{"compound": "strontium manganese nickel oxide Sr3Mn2NiO9", "space_group": "P-3m1", "method": "PET-OMat-S (machine-learned potential)", "bulk modulus [GPa]": 123}